Compound & Symmetry & Method & Result \\
\hline
Ti5N3H2 & R-3m & r2SCAN & worst-axis ρ$_{0λ}$ 19.5 ×10⁻¹⁶ Ω m² \\
Ba$_2$Pt$_4$Sn$_3$As & P-4m2 & r2SCAN & worst-axis ρ$_{0λ}$ 90.0 ×10⁻¹⁶ Ω m² \\
Sr4Pd3Bi8 & P-4m2 & r²SCAN+rVV10 & worst-axis ρ$_{0λ}$ 120 ×10⁻¹⁶ Ω m² \\
V$_5$Ge$_3$C & P6$_3$/mcm & r2SCAN & worst-axis ρ$_{0λ}$ 30.8 ×10⁻¹⁶ Ω m² \\
Cs$_2$HgOH & P2$_1$/m & r²SCAN+rVV10 & worst-axis ρ$_{0λ}$ 221 ×10⁻¹⁶ Ω m² \\
YbMn2Sb2 & P-3m1 & r²SCAN+rVV10 & worst-axis ρ$_{0λ}$ 490 ×10⁻¹⁶ Ω m² \\
YPdAl & P2$_1$/m & r2SCAN & worst-axis ρ$_{0λ}$ 51.9 ×10⁻¹⁶ Ω m² \\
Ru$_4$IrGa$_5$ & P4/mmm & r2SCAN & worst-axis ρ$_{0λ}$ 11.5 ×10⁻¹⁶ Ω m²; spin polarization P of the electric current 0.0 % \\
Ba$_2$CoRhGa$_6$ & R-3m & r2SCAN & worst-axis ρ$_{0λ}$ 37.1 ×10⁻¹⁶ Ω m² \\
Sc6MnSb2 & P-62m & r2SCAN & worst-axis ρ$_{0λ}$ 59.7 ×10⁻¹⁶ Ω m²; spin polarization P of the electric current 9 % \\
Ca4In3Ge4 & C2/m & r2SCAN & worst-axis ρ$_{0λ}$ 50.7 ×10⁻¹⁶ Ω m² \\
Ba8PtAu2Zn & P2/m & r2SCAN & worst-axis ρ$_{0λ}$ 48.3 ×10⁻¹⁶ Ω m²; spin polarization P of the electric current -2 % \\
Hf$_2$Ti$_3$TaN$_6$ & C2/m & r2SCAN & worst-axis ρ$_{0λ}$ 8.09 ×10⁻¹⁶ Ω m² \\
Ag$_6$GaSn & P4/mmm & r2SCAN & worst-axis ρ$_{0λ}$ 9.82 ×10⁻¹⁶ Ω m² \\
ScTaAl$_2$ & Pmmm & r2SCAN & worst-axis ρ$_{0λ}$ 15.7 ×10⁻¹⁶ Ω m² \\
Sc3Ni4Sn4 & Immm & r2SCAN & worst-axis ρ$_{0λ}$ 57.0 ×10⁻¹⁶ Ω m² \\
IrCuGa$_4$ & I4$_1$/amd & r2SCAN & worst-axis ρ$_{0λ}$ 12.7 ×10⁻¹⁶ Ω m² \\
Mg$_6$RhIr$_2$ & P-3m1 & r2SCAN & worst-axis ρ$_{0λ}$ 19.1 ×10⁻¹⁶ Ω m² \\
Y8RuZn2 & C2/m & r2SCAN & worst-axis ρ$_{0λ}$ 45.3 ×10⁻¹⁶ Ω m²; spin polarization P of the electric current 18 % \\
Sr2CuOsO6 & I4/m & r²SCAN+U & worst-axis ρ$_{0λ}$ 37.0 ×10⁻¹⁶ Ω m²; spin polarization P of the electric current 100 % \\
Ca$_2$NiRuSi$_2$ & P-4m2 & r2SCAN & worst-axis ρ$_{0λ}$ 18.6 ×10⁻¹⁶ Ω m² \\
UFeSi & Pnma & r2SCAN & worst-axis ρ$_{0λ}$ 23.1 ×10⁻¹⁶ Ω m²; spin polarization P of the electric current -63 % \\
Er$_3$Os & Pnma & r2SCAN & worst-axis ρ$_{0λ}$ 34.6 ×10⁻¹⁶ Ω m² \\
MgPd$_{14}$Cu & Amm2 & r2SCAN & worst-axis ρ$_{0λ}$ 12.4 ×10⁻¹⁶ Ω m²; spin polarization P of the electric current 9 % \\
Ti$_5$Ir$_6$In & Cmmm & r2SCAN & worst-axis ρ$_{0λ}$ 24.9 ×10⁻¹⁶ Ω m² \\
Yb$_2$CdGe$_2$ & P4/mbm & r2SCAN & worst-axis ρ$_{0λ}$ 30.1 ×10⁻¹⁶ Ω m² \\
La$_2$Rh$_4$PdAs$_3$ & P-4m2 & r2SCAN & worst-axis ρ$_{0λ}$ 36.5 ×10⁻¹⁶ Ω m² \\
BaIn$_2$Sn$_9$ & R-3m & r2SCAN & worst-axis ρ$_{0λ}$ 17.9 ×10⁻¹⁶ Ω m² \\
Y5Bi3 & Pnma & r²SCAN+rVV10 & worst-axis ρ$_{0λ}$ 157 ×10⁻¹⁶ Ω m² \\
Ti$_2$AsTe$_2$ & R-3m & r²SCAN+rVV10 & worst-axis ρ$_{0λ}$ 67.6 ×10⁻¹⁶ Ω m² \\
Cr$_5$Mn & C2/m & r2SCAN & worst-axis ρ$_{0λ}$ 25.9 ×10⁻¹⁶ Ω m² \\
CaNiPtGe$_2$ & I-4m2 & r2SCAN & worst-axis ρ$_{0λ}$ 13.2 ×10⁻¹⁶ Ω m² \\